- CoPuBr6 in C2/m: r2SCAN+U+rVV10 net magnetization 0.00 Bohr magnetons per atom
- orthorhombic rubidium lithium strontium bromide (Rb₂LiSrBr₅) in Cmc2₁: r2SCAN+rVV10 average Bader volume of Rb 28.3 Å^3, average Bader volume of Li 4.0 Å^3, average Bader volume of Sr 19.5 Å^3, average Bader volume of Br 44.2 Å^3
- monoclinic thallium protactinium selenide (Tl₂Pa₃Se₈) in C2/m: r2SCAN+rVV10 volume 33.6 Å³/atom
- orthorhombic intermetallic Zr₃Rh₂Cu in Cmmm: r2SCAN meta-GGA bulk modulus 158 GPa
- monoclinic yttrium silver chloride (YAgCl₄) in P2/m: HSE06 hybrid DFT calculated energy band gap 4.04 eV
- ZrVSn in P4/nmm: r2SCAN meta-GGA ρλ along the worst axis 51.1 ×10⁻¹⁶ Ω m²
- orthorhombic intermetallic BaPtCd₂ in Cmcm: r2SCAN meta-GGA average Ba Bader charge 1.23 e, average Pt Bader charge -1.20 e, average Cd Bader charge -0.01 e
- AsTe2 in P-3m1: r2SCAN+rVV10 As 4s partial density of states at the Fermi level per eV per As atom 0.087, As 4p partial density of states at the Fermi level per eV per As atom 0.22, Te 5s partial density of states at the Fermi level per eV per Te atom 0.030, Te 5p partial density of states at the Fermi level per eV per Te atom 0.65
- rhombohedral strontium silver nitride (Sr₂AgN) in R3m: r2SCAN+SOC spin-orbit-induced spin splitting in the valence band 29 meV, conduction band spin-splitting energy 0.00 meV
- tetragonal strontium bismuth chloride (Sr₈Bi₅Cl) in I4̄: r2SCAN+rVV10 E_form -1.32 eV atom⁻¹
- orthorhombic intermetallic YZrZn₃ in Cmcm: r2SCAN meta-GGA Y 4d partial density of states at the Fermi level per eV per Y atom 1.23, Zr 4d partial density of states at the Fermi level per eV per Zr atom 1.54, Zn 3d partial density of states at the Fermi level per eV per Zn atom 0.018
- Hf4ZrN4 in I4/m: r2SCAN meta-GGA electronic DOS at the Fermi energy 0.42 per eV per atom